With r2SCAN, we obtain for Ni2BeGe2 (space group P-3m1, no. 164) a magnetic moment of 0.00 μB per atom.
Calculations on CsP5 (space group Imm2, no. 44) with r²SCAN with independent particles and HSE06's gap, where absorption reaches 1 per μm (remark: by direct transitions alone, 0.33 eV above the indirect gap) yield a photon energy at which absorption reaches 1 per μm of 2.88 eV.
With time-dependent r²SCAN, we obtain for ReOs (space group Pnma, no. 62) a main peak of electron energy loss by TDDFT of 29.9 eV.
Calculations on barium aluminum niobate (space group Fm-3m, no. 225) (temperature: 600, doping: 21) with a constant relaxation time in r²SCAN with spin-orbit coupling yield a Seebeck coefficient with 10²¹ electrons per cm³ at 600 K from the bands alone of -192 μV/K and a Seebeck coefficient with 10²¹ holes per cm³ at 600 K from the bands alone of 227 μV/K.
With r²SCAN+D4, we obtain for HgNbVO6 (space group Cm, no. 8) a density of 6.34 g/cm³ and an energy above competing phases of 23 meV/atom.
With r2SCAN, we obtain for LiNi2P2 (space group I4/mmm, no. 139) a plasma energy in r2SCAN of 4.52 eV, a resistivity at 300 K of a square wire 8 nm wide in r2SCAN of 34.0 μΩ cm, a phonon-limited resistivity at 77 K by Ziman's formula in r2SCAN of 2.74 μΩ cm, a rise of the phonon-limited resistivity with temperature at 300 K in r2SCAN of 0.39 % per K, a Drude lifetime of the electrons at 300 K of 11.4 fs and a ratio of the highest to the lowest resistivity by direction in r2SCAN of 1.2.
Calculations on barium lithium fluoride (space group Pm-3m, no. 221) with r²SCAN+rVV10 yield a volume of 12.4 Å³ per atom.
With r2SCAN, we obtain for Cs2PdC2 (space group P-3m1, no. 164) a formation energy of -0.05 eV per atom.
Calculations on KNaTe (space group Pnma, no. 62) with r²SCAN+rVV10 (remark: without LO-TO splitting) yield a highest zone-center phonon of 180 cm⁻¹.
Calculations on CoNiBeSi2 (space group P3m1, no. 156) with PBEsol yield a resistivity at 300 K of a square wire 8 nm wide of 19.5 μΩ cm.
With r2SCAN, we obtain for RbBiF4 (space group P4/mmm) a hole mass in the heaviest direction of 12.46 mₑ, a holes' distance to the next band at their edge of 1.05 eV, an electrons' least distance to the next band, among the states near their edge of 3.37 eV, a holes' least distance to the next band, among the states near their edge of 0.97 eV, a mean mass of the heavier carrier of 4.84 mₑ and a ratio of the heavier carrier's mean mass to the lighter one's of 8.98.
Calculations on SrAl2Sb2O7 (space group R32, no. 155) with r2SCAN yield a magnetic moment of 0.00 μB per atom.